Simulation summary

Within DFT-PBEsol, ordered Cd$_{0.5}$Zn$_{0.5}$Te (P$\bar{4}$m2) is found to have a volume of 31 Å³/atom.
ordered Mg$_{0.5}$Zn$_{0.5}$O (P4/nmm) (P = 4 GPa) was studied in WC, where its volume equals 9 Å³/atom.
Within DFT-PBEsol, Co4Pt2Ni2Al3Si (Fmm2) is found to have a volume of 14 Å³/atom.
Within DFT-PBEsol, Hg4CdSeTe4 (R3m) is found to have a volume of 33 Å³/atom.